PBEsol ΔSCF on r²SCAN+rVV10 geometries gives a surface Ga atom (bonded to 3 O, and to F of the adsorbate; 1.2 Å below the adsorbate-free surface's top heavy atom) beside reacted HF (split into F (on Ga) and H (on O)) on OH-terminated amorphous InGaZnO4 (6.9 OH nm⁻²) (adsorption density 0.86 nm⁻²) (remark: its lab check passed, but had no case like this; one small patch, and a learned potential made the glass; the surface is metastable, as it has a lower form; other products may be lower) a Ga 2p3/2 chemical shift referenced to the substrate's own Ga 2p3/2 line of 0.63 eV.